Simulation summary

- (001)-oriented FePt3Ga surface (C2/c, no. 15), thickness t = 4.4 Å: HSE06 (remark: doubtful: it includes the strain energy of another functional's geometry) surface formation energy 1.46 J/m2
- (010)-oriented Y4CuIn surface (P2_1/m, no. 11), thickness t = 13.9 Å: GGA-PBEsol surface formation energy 1.16 J/m2
- (11-20)-oriented SnSi8C surface (R3m, no. 160), thickness t = 7.5 Å: HISS (remark: doubtful: it includes the strain energy of another functional's geometry) surface formation energy 1.02 J/m2
- (110)-oriented Nb5Ru surface (P4/mmm, no. 123), thickness t = 6.8 Å: r²SCAN surface formation energy 2.47 J/m2
- (100)-oriented SrRuPF surface (P4/nmm, no. 129), thickness t = 4.0 Å: PET-MAD-S 1.6 (machine-learned potential) surface formation energy 1.23 J/m2
- (110)-oriented NbIr4Al5 surface (P4/mmm, no. 123), thickness t = 8.4 Å: r²SCAN surface formation energy 2.12 J/m2
- (110)-oriented YScPd2 surface (P4/mmm, no. 123), thickness t = 4.7 Å: GGA-PBEsol surface formation energy 1.14 J/m2
- (100)-oriented RhCo8 surface (I4/mmm, no. 139), thickness t = 14.9 Å: r²SCAN surface formation energy 2.57 J/m2
- (010)-oriented TiW2NbO8 surface (Cmm2, no. 35), thickness t = 10.3 Å: GGA-PBEsol surface formation energy 1.27 J/m2
- (010)-oriented Hg2InSe surface (C2/m, no. 12), thickness t = 10.2 Å: HSEsol (remark: doubtful: it includes the strain energy of another functional's geometry) surface formation energy 0.35 J/m2
- (110)-oriented Hf2ZrC3 surface (I4/mmm, no. 139), thickness t = 4.6 Å: r²SCAN+SOC (remark: doubtful: it includes the strain energy of another functional's geometry) surface formation energy 1.89 J/m2
- (010)-oriented Y4N2Te3 surface (C2/m, no. 12), thickness t = 6.1 Å: r²SCAN surface formation energy 0.95 J/m2